First-principles data

InGa5NPAs4 (Pmm2) by optB88-vdW (remark: doubtful: it includes the strain energy of another functional's geometry) → enthalpy of formation -0.28 eV per atom
trigonal B3N2Sb (P3m1) by MACE-MPA-0 (machine-learned potential) → enthalpy of formation 0.13 eV per atom
monoclinic ZrTiSe4 (zirconium titanium selenide) (P2/m) by MACE-MPA-0 (machine-learned potential) (remark: doubtful: it includes the strain energy of another functional's geometry) → enthalpy of formation -1.20 eV per atom
CaYRh2 (P4/mmm) by DFT-r2SCAN → enthalpy of formation -0.64 eV per atom
hexagonal ScZrSnC (scandium zirconium tin carbide) (P-6m2) by DFT-HSE06 → enthalpy of formation -0.88 eV per atom
trigonal AuPbAs (gold lead arsenide) (P3m1) by DFT-HSE06 → enthalpy of formation -0.05 eV per atom
tetragonal GaPSe4 (P-42c) by DFT-r2SCAN (remark: doubtful: it includes the strain energy of another functional's geometry) → enthalpy of formation -0.36 eV per atom
tetragonal Ta5NbSi4 (tantalum niobium silicide) (P4/m) by DFT-PBEsol → enthalpy of formation -0.62 eV per atom
orthorhombic As2GaIn3P2 (Amm2) by DFT-r2SCAN → enthalpy of formation -0.38 eV per atom
trigonal Al3As3InSb (P3m1) by PET-OMat-S (machine-learned potential) → enthalpy of formation -0.30 eV per atom
monoclinic La2AlPtGe2 (lanthanum aluminum platinum germanide) (Pc) by DFT-r2SCAN → enthalpy of formation -0.99 eV per atom
rhombohedral Na3AuS2 (sodium gold sulfide) (R-3c) by DFT-HSE06 (remark: doubtful: it includes the strain energy of another functional's geometry) → enthalpy of formation -0.99 eV per atom
rhombohedral intermetallic HfCuAg3Zn (R3m) by DFT-r2SCAN → enthalpy of formation 0.15 eV per atom
cubic LaZr3N4 (lanthanum zirconium nitride) (Pm-3m) by DFT-PBEsol → enthalpy of formation -1.56 eV per atom
orthorhombic CdCu2S2Se2Zr (Fmm2) by DFT-r2SCAN → enthalpy of formation -0.84 eV per atom
Mn3Pd (Pm-3m) by rMS-RPBEl (remark: doubtful) → enthalpy of formation 0.22 eV per atom
orthorhombic SrYAuSe3 (strontium yttrium gold selenide) (Cmcm) by DFT-HSE06 → enthalpy of formation -1.66 eV per atom
cubic intermetallic V6NiPt (Pm-3) by WC (remark: doubtful: it includes the strain energy of another functional's geometry) → enthalpy of formation -0.29 eV per atom
AgTlTe (Pnma) by DFT-r2SCAN → enthalpy of formation -0.26 eV per atom [experimental value: formation enthalpy = -63.6 kJ/mol (298 K, EMF)]
orthorhombic Ba2Mg3CdGe4 (barium magnesium cadmium germanide) (C222) by DFT-PBEsol → enthalpy of formation -0.49 eV per atom
CaBiSbF8 (Cm) by rVV10 → enthalpy of formation -2.91 eV per atom
hexagonal intermetallic Ni3Ag2Bi (P-6m2) by SevenNet-0 (machine-learned potential) → enthalpy of formation 0.22 eV per atom
BeZnS2 (Pmn21) by SG4 → enthalpy of formation -0.86 eV per atom
rhombohedral As3B7P2Sb2 (R3m) by DFT (LDA) (remark: doubtful: it includes the strain energy of another functional's geometry) → enthalpy of formation 0.07 eV per atom